MgZnSe2 (P3m1) by r2SCAN + SOC -> valence-band spin-orbit splitting Δ_SO 0.38 eV, valence-band spin-splitting energy 0.00 meV, magnitude of the conduction-band spin splitting 0.00 meV, conduction-band spin-splitting coefficient α 0.10 eV Å
AgAlTe₂ (silver aluminum telluride) (I4̄2d) by r2SCAN + SOC -> valence-band spin-orbit splitting Δ_SO 0.64 eV, valence-band spin-splitting energy 18 meV, valence-band linear Rashba/Dresselhaus spin-splitting coefficient 0.42 eV Å, magnitude of the conduction-band spin splitting 0.00 meV, conduction-band spin-splitting coefficient α 0.06 eV Å
Na₂S₂SeZr (C2/m) by r2SCAN + SOC -> valence-band spin-orbit splitting Δ_SO 0.24 eV, valence-band spin-splitting energy 0.00 meV, valence-band linear Rashba/Dresselhaus spin-splitting coefficient 0.00 eV Å, magnitude of the conduction-band spin splitting 0.00 meV, conduction-band spin-splitting coefficient α 0.00 eV Å
rock-salt ClRb by r2SCAN + SOC -> valence-band spin-orbit splitting Δ_SO 0.13 eV, valence-band spin-splitting energy 0.00 meV, valence-band linear Rashba/Dresselhaus spin-splitting coefficient 0.00 eV Å, magnitude of the conduction-band spin splitting 0.00 meV, conduction-band spin-splitting coefficient α 0.00 eV Å
BaCa₂Se₃ (barium calcium selenide) (P3̄m1) by r2SCAN + SOC -> valence-band spin-orbit splitting Δ_SO 0.40 eV, valence-band spin-splitting energy 0.00 meV, valence-band linear Rashba/Dresselhaus spin-splitting coefficient 0.00 eV Å, magnitude of the conduction-band spin splitting 0.00 meV, conduction-band spin-splitting coefficient α 0.00 eV Å
BaFLiS (P4/nmm) by r2SCAN + SOC -> valence-band spin-orbit splitting Δ_SO 0.12 eV, valence-band spin-splitting energy 0.00 meV, valence-band linear Rashba/Dresselhaus spin-splitting coefficient 0.00 eV Å, magnitude of the conduction-band spin splitting 0.00 meV, conduction-band spin-splitting coefficient α 0.00 eV Å
SrSnF₆ (strontium tin fluoride) (Fm3̄m) by r2SCAN + SOC -> valence-band spin-orbit splitting Δ_SO 0.032 eV, valence-band spin-splitting energy 0.00 meV, valence-band linear Rashba/Dresselhaus spin-splitting coefficient 0.00 eV Å, magnitude of the conduction-band spin splitting 0.00 meV, conduction-band spin-splitting coefficient α 0.00 eV Å
CsHgRhF₆ (cesium mercury rhodium fluoride) (P312) by r2SCAN + SOC -> valence-band spin-orbit splitting Δ_SO 0.22 eV, valence-band spin-splitting energy 220 meV, magnitude of the conduction-band spin splitting 0.00 meV
BeGa2S4 (I-42m) by r2SCAN + SOC -> valence-band spin-orbit splitting Δ_SO 0.082 eV, valence-band spin-splitting energy 0.00 meV, magnitude of the conduction-band spin splitting 0.00 meV
Cd₆TiO₈ (cadmium titanium oxide) (Fm3̄m) by r2SCAN + SOC -> valence-band spin-orbit splitting Δ_SO 0.019 eV, valence-band spin-splitting energy 0.00 meV, valence-band linear Rashba/Dresselhaus spin-splitting coefficient 0.00 eV Å, magnitude of the conduction-band spin splitting 0.00 meV, conduction-band spin-splitting coefficient α 0.00 eV Å
C₂₂H₃₂NiO₄P₂S₄ (P1̄) by r2SCAN + SOC -> valence-band spin-orbit splitting Δ_SO 0.17 eV, valence-band spin-splitting energy 0.00 meV, valence-band linear Rashba/Dresselhaus spin-splitting coefficient 0.00 eV Å, magnitude of the conduction-band spin splitting 0.00 meV, conduction-band spin-splitting coefficient α 0.00 eV Å
ordered Ba₀.₅Sr₀.₅Te₀.₅Se₀.₅ (R3m) by r2SCAN + SOC -> valence-band spin-orbit splitting Δ_SO 0.68 eV, valence-band spin-splitting energy 0.00 meV, magnitude of the conduction-band spin splitting 0.00 meV